Simulation summary

## TiTaNbO6 in C2/m, neutral Ta_Ti defect, supercell size: 36 atoms, reference: pure elements
PET-MAD-S 1.6 (machine-learned potential) results
defect formation energy: 1.13 eV

## Ga5AlSb6 in P3m1, neutral V_Sb defect (site 5 of 6), supercell size: 36 atoms, reference: pure elements
r2SCAN results
defect formation energy: 3.65 eV